r2SCAN run on ordered InAs0.75Sb0.25 (P1), Sn on the Sb site, 1 in 4 finished: lattice constant a = 6.227 Å, lattice constant b = 7.579 Å, lattice constant c = 11.66 Å, mean distance from the doped site to its 4 nearest neighbours = 2.775 Å, change in volume per atom = -0.229 %
HSE06 run on TiNiAl2 (P4/mmm), neutral Al vacancy, 32-atom cell finished: density of states within about 0.4 eV of the Fermi level = 0.427 states/eV per atom
PBEsol run on YSc3C2S2 (P3m1), neutral C antisite on the S site (next to 3 Sc and 3 Y), 32-atom cell finished: density of states within about 0.4 eV of the Fermi level = 0.318 states/eV per atom
HSE06 run on SrAgP (P63/mmc), Ge on the P site, 1 in 8 finished: calculated gap between filled and empty levels = 0.000 eV
r2SCAN run on TiAlN2(11-20) surface (R-3m), 7.2 Å film finished: density of states within about 0.2 eV of the Fermi level = 0.379 states/eV per atom
HSE06 run on RaCd2P2 (P-3m1) finished: lattice constant a = 4.451 Å, lattice constant c = 7.781 Å, density = 6.378 g/cm³, mean distance to the nearest neighbour = 2.814 Å, shortest distance between two atoms = 2.683 Å
HISS run on CuSn2GaO4(100) surface (C2/m), 5.6 Å film finished: calculated smallest direct gap = 3.773 eV
LDA run on HgZn4S2Te3 (Cm), (010) surface, 8.3 Å film finished: ionization energy = 5.50 eV
r2SCAN run on In2Ga2AsSb3 (Amm2), neutral As vacancy, 32-atom cell, from the pure elements finished: formation energy = 2.67 eV
r2SCAN+D4 run on SrTl2O2 (R-3m), sheet, 1 layer finished: calculated smallest direct gap = 2.670 eV
HSE06 run on Hf5Ru4Co(110) surface (P4/mmm), 4.5 Å film (remark: doubtful: it includes the strain energy of another functional's geometry) finished: surface energy = 2.31 J/m2
LDA run on orthorhombic platinum silicide, Ag on the Pt site, 1 in 16 (remark: doubtful: it includes the strain energy of another functional's geometry) finished: substitution energy = 2.17 eV
r2SCAN run on TiPd, (010) film, about 11 Å thick (on the ordered crystal's own axes), with Au for the outermost Pd finished: work function = 4.63 eV
BEEF-vdW run on BaMo2F8 (Immm) (remark: not the ground state; doubtful) finished: hole mass (harmonic mean over directions) = 2.859 m_e
PBEsol+D3(BJ) run on magnesium orthogermanate (Mg2GeO4) (Fd-3m), Si on the Ge site, 1 in 8 finished: calculated widest gap near the Fermi level = 3.509 eV, calculated gap between filled and empty levels = 3.509 eV; vs measured: Mg2GeO4 (spinel, Fd-3m): optical gap 5.1 eV (film, spectroscopic ellipsometry)
r2SCAN+D4 run on ordered Cd0.5Zn0.5S0.125Se0.875 (Pm), Hg on the Cd site (site 4 of 4), 1 in 8 finished: calculated widest gap near the Fermi level = 1.212 eV, calculated gap between filled and empty levels = 1.212 eV